First-principles data

Within r2SCAN meta-GGA, Pd3Zn (I4/mmm) is found to have an ε2 at 3 eV excluding the intraband (Drude) term of 11 and an ε2 at 5 eV excluding the intraband (Drude) term of 5.3.

Within r2SCAN meta-GGA, orthorhombic Ca-La-Ir-Al compound CaLaIr2Al (Imm2) is found to have a real permittivity ε′ at 633 nm of 1.5 and an imaginary relative permittivity (2nk) at 633 nm of 14.

NASICON-type KSn2(PO4)3 was studied in HSE06 hybrid DFT, where its theoretical Eg equals 5.8 eV.

Within r2SCAN meta-GGA, monoclinic copper vanadium oxide CuV4O11 (Cm) is found to have a magnetic moment of 0.1 μ_B/atom.

SrNi6Zn6 (Immm) was studied in r2SCAN meta-GGA, where its average Bader volume per Sr atom equals 15.8 Å3, its average Bader volume per Ni atom equals 13.3 Å3 and its average Bader volume per Zn atom equals 13.4 Å3.

Within r2SCAN meta-GGA, orthorhombic yttrium scandium iridium oxide YSc2IrO8 (Cmmm) is found to have a shear modulus of 65.9 GPa, an elastic modulus of 175 GPa, a Poisson's ratio σ of 0.33, a density of 5.52 g/cm³, a modulus of hydrostatic compression of 165 GPa and an elastic anisotropy index Aᵁ of 2.4.

Y8SnGe5 (I-4) was studied in r2SCAN meta-GGA, where its plasma frequency equals 0.65 eV, its RMS Fermi velocity equals 2.68 ×10⁵ m/s, its ρ·λ equals 440 ×10⁻¹⁶ Ω m², its minimum plasma energy ħω_p equals 0.63 eV, its ħω_p (max) equals 0.69 eV and its ρλ product along the best axis equals 402 ×10⁻¹⁶ Ω m².

orthorhombic potassium yttrium manganese sulfide KYMnS3 (Cmcm) was studied in r²SCAN+rVV10, where its separation of the two highest valence bands in the VBM spin channel equals 0.00 eV.

Within r2SCAN meta-GGA, tetragonal ThCoBN (P4/nmm) is found to have a Th 6d projected DOS at the Fermi level (states/eV per Th atom) of 0.46, a Th 5f projected DOS at the Fermi level (states/eV per Th atom) of 0.23, a Co 3d projected DOS at the Fermi level (states/eV per Co atom) of 0.41, a B 2p projected DOS at the Fermi level (states/eV per B atom) of 0.12 and a N 2p projected DOS at the Fermi level (states/eV per N atom) of 0.080.

Within HSE06 hybrid DFT, orthorhombic Rb2PdBr2Cl2 (Cmmm) is found to have a theoretical Eg of 2.7 eV.

Within r2SCAN meta-GGA, YAu8 (I4/mmm) is found to have an ε2 at 0.5 eV excluding the intraband (Drude) term of 135, an ε2 at 0.75 eV excluding the intraband (Drude) term of 67, an ε2 at 1 eV excluding the intraband (Drude) term of 40, an ε2 at 1.25 eV excluding the intraband (Drude) term of 32, an ε2 at 1.5 eV excluding the intraband (Drude) term of 19 and an ε2 at 2 eV excluding the intraband (Drude) term of 8.6.

Within r2SCAN meta-GGA, Mg3Ag2Al (Fd-3m) is found to have an ε2 at 3 eV excluding the intraband (Drude) term of 8.7 and an ε2 at 5 eV excluding the intraband (Drude) term of 1.9.

Within r2SCAN meta-GGA, pentlandite-type Co8PdS8 is found to have a largest sphere-integrated spin magnetisation of 0.54 μ_B.

Within r2SCAN meta-GGA, orthorhombic manganese aluminum (Pnma) is found to have an electron occupation of the 3d subshell per manganese atom of 5.8, an EF-referenced center of mass of the occupied Mn 3d partial DOS of -2.48 eV, an electron occupation of the 3p subshell per aluminum atom of 2.5 and an EF-referenced center of mass of the occupied Al 3p partial DOS of -3.76 eV.

Within r²SCAN+rVV10, triclinic C16H16CoN2O4 (P-1) is found to have an elastic stiffness constant C45 of -5.0 GPa, an elastic stiffness constant C46 of -8.4 GPa and an elastic stiffness constant C56 of -2.9 GPa.

Within HSE06 hybrid DFT, CaLaCuSe2S (Cmcm) is found to have a theoretical Eg of 1.9 eV.